According to PBEsol, Cr substituting for Cu (next to 4 Al and 4 Cu) in D03 AlCu<sub>3</sub> (1 of 24 replaced) has a substitution energy of 1.25 eV.
At the SevenNet-0 (machine-learned potential) level, Co substituting for Ir in Ba<sub>6</sub>IrPt<sub>2</sub> (space group R-3, #148) (1 of 4 replaced) shows a substitution energy of 1.53 eV.